Simulation summary

With HSE06 on r²SCAN geometries, we obtain for an O atom (bonded to 1 Ga and 2 Zn; 2.83 Å from the defect) at an O vacancy (charge 0; the missing O was bonded to 2 Ga and 1 Zn; nearest metals Zn at 1.5 Å, Ga at 1.9 Å, Ga at 2.4 Å, Ga at 2.9 Å and Zn at 3.2 Å) in amorphous Ga-Zn oxide (Ga:Zn = 1:2) (remark: such values missed their lab check; a learned potential made the glass; includes a lasting rearrangement of the glass) a ¹⁷O quadrupole coupling C_Q (eQV_zz/h) of 5.07 MHz.

Calculations on an O atom (bonded to 2 Ga and 1 Zn; 2.91 Å from the defect) at an O vacancy with one H 2.2 Å away (charge -1; as H on metal; the missing O was bonded to 2 Ga and 1 Zn; the metals nearest to the vacant site are Ga at 1.4 Å, Ga at 1.6 Å, Zn at 2.4 Å, Ga at 2.7 Å and Zn at 3.1 Å) in amorphous gallium zinc oxide with an atomic Ga:Zn ratio of 5:1 with HSE06 on r²SCAN geometries (remark: such values missed their lab check; a learned potential made the glass; metals trap two of the electrons) yield a ¹⁷O quadrupole coupling C_Q (eQV_zz/h) of 5.22 MHz.

Calculations on an O atom (bonded to 1 In and 3 Zn; 2.99 Å from the defect) at an O vacancy holding one H (charge -1; as H on metal; the missing O was bonded to 1 In and 3 Zn; nearest metals Zn at 1.7 Å, Zn at 1.9 Å, In at 2.1 Å, Zn at 2.6 Å and Zn at 2.9 Å) in amorphous indium zinc oxide with an atomic In:Zn ratio of 1:5 with r²SCAN (remark: such values missed their lab check; a learned potential made the glass; it may ionize in a larger cell; metals trap two of the electrons, and in HSE06 such forms are almost never as stable as charge +1) yield a ¹⁷O quadrupole coupling C_Q (eQV_zz/h) of 2.72 MHz and a quadrupolar asymmetry of 0.18.

With r²SCAN with semicore states, we obtain for an O atom (bonded to 3 In and 1 Ga at 1.91 to 2.38 Å) in non-crystalline In–Ga–Zn oxide with [In]:[Ga]:[Zn] = 3:1:1 (defect-free, quenched sample 8) (remark: such values missed their lab check; a learned potential made the glass) a ¹⁷O quadrupole coupling C_Q (eQV_zz/h) of 2.91 MHz.